First-principles data

4H-SiC [P6₃mc], Pd at the Si position, at a hexagonal (h) Si lattice site, total spin moment 2 μB in the 0 charge state and 3 μB in the -1 charge state | r2SCAN | configuration coordinate displacement ΔQ for the 0/-1 transition 0.61 amu^½ Å | maximum atomic displacement between charge states 0 and -1 0.07 Å
second intermediate in the aqueous cleavage of the Si-O bond of SiF3-OSO2OH (a cluster model of SiO2 in sulfuric acid) by H3PO4, 3 further explicit waters, etchant at 1 mol/L, associative path; at this point: adduct | B3LYP-D4/C-PCM | d(Si–O) for the bond to the leaving group 1.818 Å